r2SCAN+rVV10 gives ZnRb3Br5 in Pnma a computed least direct gap of 4.30 eV.

HSE06 gives PuNaCs2Cl6 in I4/m a computed least direct gap of 3.76 eV.